First-principles data

Task: estimate the DD-r2SCAN result for a fluorine-for-oxygen substitution neighboring an oxygen vacancy in monoclinic HfO<sub>2</sub> (most favourable atomic arrangement for each defect charge) (remark: the supercell may bias an open shell's anisotropy; not checked against measurements).
Answer: rate of change of formation energy with (001) in-plane biaxial tensile strain at charge 0 -15 meV/% and strain coefficient of the formation energy for uniaxial stress along [100], tension positive, charge state q = 0 -2 meV/%